DFT results

| crystal | case | method | Hirshfeld partial charge on the Cu atom of the first product [e] | interatomic distance R(O-H) of the newly created bond in the second product [Å] | O–H Mayer bond order in the second product (new bond) | Hirshfeld partial charge q(O) in the second product [e] |
|---|---|---|---|---|---|---|
| the gas-phase abstraction Cu(P(CH3)3)(acac) + OH → Cu(P(CH2)(CH3)2)(acac) + H2O | acac: acetylacetonate | ωB97X-D3(BJ) | 0.46 | 0.96 | 1.00 | -0.33 |